Simulation summary

When FeCoSn2 (space group P21) is calculated with PBEsol, the magnetic moment is 0.33 μB/atom. When TiCo2Ta (space group P4/mmm) is calculated with PBE (remark: not the ground state), the magnetic moment is 0.58 μB/atom.